DFT results

Calculations on AgHg2InSe4 [#8] with r²SCAN+rVV10 yield a shear modulus of 12 GPa and a Young's modulus of 33 GPa.

With r²SCAN+rVV10, we obtain for a (106) slab of AgZnGaTe3 [#122] a γ_surf of 0.5 J m-2.

With DFT-r2SCAN, we obtain for LiFe2 [#227] a total magnetic moment per atom of 1.8 Bohr magnetons per atom.

Calculations on BaRh [#63] with r²SCAN+rVV10 yield a volume of 30 Å3/atom.